Task: estimate the HSE06 result for cesium calcium iodide (Cs2CaI4) [I4/mmm, No. 139].
Answer: computed min. direct gap 4.94 eV

When SrTa2O6 (orthorhombic, Pnma) is measured, the band gap is 4.4 eV.
Task: estimate the HSE06 result for strontium tantalum oxide (SrTa2O6) [Pbcn, No. 60].
Answer: computed min. direct gap 6.06 eV, density 7.45 g/cm3 and E_compound − E_competing phases 39 meV atom⁻¹

Task: estimate the HSE06 result for B1 O3 Y1 [R-3c, No. 167].
Answer: computed min. direct gap 7.05 eV

Q: What does HSE06 give for potassium beryllium titanium oxide (K2BeTiO4) [Pca21, No. 29]?
A: The computed min. direct gap is 6.30 eV.